Computed values

formula, space group, method, mixing enthalpy with respect to Fd-3m MgGa2O4 and Fd-3m MgIn2O4 [meV/atom]
Mg2InGa3O8, "R-3m, No. 166", DFT (PBE), 22.23